crystal & symmetry & functional & result \\
\hline
Br1 Ca1 S1 Tl1 & #160 & r2SCAN+rVV10 & me* (∥ ab) 1.1 m_0; effective electron mass in the c direction 1.4 m_0 \\
Au1 Cl2 S2 & #2 & r2SCAN+rVV10 & electron effective mass along a direction 18° from [111] 0.65 m_0; electron effective mass along a direction 23° from [1−11] 1.8 m_0; electron effective mass along a direction 13° from [110] 15 m_0 \\
C22H18Cl2N2Pd & #2 & r2SCAN+rVV10 & conduction-band effective mass 12° off the ac-plane normal 14 m_0; electron effective mass me* at 14° from a 37 m_0 \\
Fe1 Mn2 O6 W1 & #1 & r2SCAN+U & electron mass in a direction 38° away from the perpendicular to the b–c plane 1.9 m_0; electron effective mass me* at 26° from a 3.1 m_0; electron effective mass in a direction tilted 2 degrees from the perpendicular to the ab plane 15 m_0 \\